DFT results

Q: What does DLPNO-CCSD(T)/CBS//B3LYP-D4 plus ωB97M-V/SMD solvation with no outer waters and a literature proton hydration energy give for the aqueous equilibrium N2H6²⁺ ⇌ N2H5⁺ + H⁺ (ligand, in any protonation state: hydrazine) (remark: the same calculation in ωB97M-V/SMD missed its lab check; the method's mean absolute error on like measurements is 3.2 log units)?
A: The pKa at 25 °C is -12.0.

Task: estimate the ωB97M-V/SMD//B3LYP-D4 with 12 explicit outer waters result for the aqueous equilibrium [Ru(CH3N5)(OH)(H2O)4]²⁺ ⇌ [Ru(CH3N5)(OH)2(H2O)3]⁺ + H⁺ (ligand, in any protonation state: 5-aminotetrazolate) (remark: this method missed its lab check; the method's mean absolute error on like measurements is 1.6 log units).
Answer: pKa at 25 °C 4.3 and standard Gibbs energy of reaction at 25 °C 24.4 kJ/mol

Q: What does ωB97M-V/SMD//B3LYP-D4 with no outer waters and a literature proton hydration energy give for the dissociation equilibrium [Cu(C2H7NO)(H2O)4]²⁺ ⇄ H⁺ + [Cu(C2H7NO)(OH)(H2O)2]⁺ + H2O in aqueous medium (ligand, in any protonation state: ethanolamine) (remark: this method missed its lab check; the method's mean absolute error on like measurements is 4.1 log units)?
A: The pKa at 25 °C is 5.2 and the standard Gibbs energy of reaction at 25 °C is 29.5 kJ/mol.

Task: estimate the LC-ωPBE-D3(BJ)/SMD//B3LYP-D4 with no outer waters and a literature proton hydration energy result for the loss of H⁺ from C7H5NO4 to give C7H4NO4⁻ in water (ligand, in any protonation state: dipicolinate) (remark: the same calculation in ωB97M-V/SMD missed its lab check; the method's mean absolute error on like measurements is 3.8 log units).
Answer: pKa at 25 °C 2.9

Task: estimate the PBE0-D3(BJ)/SMD//B3LYP-D4 with no outer waters and a literature proton hydration energy result for [Co(NH3)(H2O)5]2+ = [Co(NH3)(OH)(H2O)4]+ + H+ (aqueous) (remark: the same calculation in ωB97M-V/SMD missed its lab check; the method's mean absolute error on like measurements is 4.1 log units; a structure keeps a stray imaginary mode).
Answer: pKa at 25 °C 11.2

Task: estimate the PBE0-D3(BJ)/SMD//B3LYP-D4 with 12 explicit outer waters result for the aqueous equilibrium HCO3⁻ ⇌ CO3²⁻ + H⁺ (ligand, in any protonation state: carbonate) (remark: the method's mean absolute error on like measurements is 1.6 log units).
Answer: pKa at 25 °C 9.8

Q: What does PBE0-D3(BJ)/SMD//B3LYP-D4 with no outer waters and a literature proton hydration energy give for [Ni(C2H7NO)(H2O)4]2+ = [Ni(C2H6NO)(H2O)4]+ + H+ (aqueous) (ligand, in any protonation state: ethanolamine) (remark: the same calculation in ωB97M-V/SMD missed its lab check; the method's mean absolute error on like measurements is 4.1 log units)?
A: The pKa at 25 °C is 12.1.

Task: estimate the ωB97M-V/C-PCM//B3LYP-D4 with no outer waters and a literature proton hydration energy result for the aqueous equilibrium [Cu(H2O)6]²⁺ ⇌ [Cu(OH)(H2O)5]⁺ + H⁺ (remark: the same calculation in ωB97M-V/SMD missed its lab check).
Answer: pKa at 25 °C 1.2

Q: What does DLPNO-CCSD(T)/CBS//B3LYP-D4 plus ωB97M-V/SMD solvation with no outer waters and a literature proton hydration energy give for the aqueous equilibrium [Zn(OH)2(H2O)3] ⇌ [Zn(OH)3(H2O)]⁻ + H2O + H⁺ (remark: the same calculation in ωB97M-V/SMD missed its lab check; the method's mean absolute error on like measurements is 4.4 log units)?
A: The pKa at 25 °C is 10.0.

Q: What does r²SCAN-D4/SMD//B3LYP-D4 with 12 explicit outer waters give for the loss of H⁺ from CH2O2 to give CHO2⁻ in water (ligand, in any protonation state: formate) (remark: the method's mean absolute error on like measurements is 2.0 log units)?
A: The pKa at 25 °C is 0.7.

Task: estimate the r²SCAN-D4/SMD//B3LYP-D4 with no outer waters and a literature proton hydration energy result for the aqueous equilibrium [Ce(C2H4NO2)(H2O)7]²⁺ ⇌ [Ce(C2H4NO2)(OH)(H2O)5]⁺ + H2O + H⁺ (ligand, in any protonation state: glycinate) (remark: the same calculation in ωB97M-V/SMD missed its lab check; the method's mean absolute error on like measurements is 4.0 log units; Ce's f orbital was held fixed, which can move it by several kJ/mol).
Answer: pKa at 25 °C 8.3

Q: What does ωB97M-V/C-PCM//B3LYP-D4 with no outer waters and a literature proton hydration energy give for the loss of H⁺ from C4H6O6 to give C4H5O6⁻ in water (ligand, in any protonation state: L-tartrate) (remark: the same calculation in ωB97M-V/SMD missed its lab check)?
A: The pKa at 25 °C is 3.2.

Task: estimate the PBE0-D3(BJ)/SMD//B3LYP-D4 with no outer waters and a literature proton hydration energy result for the aqueous equilibrium [WO(OH)3(H2O)2] ⇌ [WO(OH)4(H2O)]⁻ + H⁺ (remark: the same calculation in ωB97M-V/SMD missed its lab check; the method's mean absolute error on like measurements is 4.1 log units).
Answer: pKa at 25 °C 4.4

Q: What does r²SCAN-D4/SMD//B3LYP-D4 with no outer waters and a literature proton hydration energy give for the aqueous equilibrium [Ni(NH3)3(H2O)3]²⁺ ⇌ [Ni(NH3)3(OH)(H2O)2]⁺ + H⁺ (remark: the same calculation in ωB97M-V/SMD missed its lab check; the method's mean absolute error on like measurements is 4.0 log units)?
A: The pKa at 25 °C is 13.0.

Q: What does PBE0-D3(BJ)/SMD//B3LYP-D4 with 12 explicit outer waters give for the aqueous equilibrium C6H5O7³⁻ ⇌ C6H4O7⁴⁻ + H⁺ (ligand, in any protonation state: citrate) (remark: the method's mean absolute error on like measurements is 1.6 log units)?
A: The pKa at 25 °C is 18.9.

Q: What does r²SCAN-D4/SMD//B3LYP-D4 with 12 explicit outer waters give for the aqueous equilibrium [Ni(C2H3N3)(H2O)5]²⁺ ⇌ [Ni(C2H2N3)(H2O)5]⁺ + H⁺ (ligand, in any protonation state: 1,2,4-triazole) (remark: the same calculation in ωB97M-V/SMD missed its lab check; the method's mean absolute error on like measurements is 2.6 log units)?
A: The pKa at 25 °C is 3.7.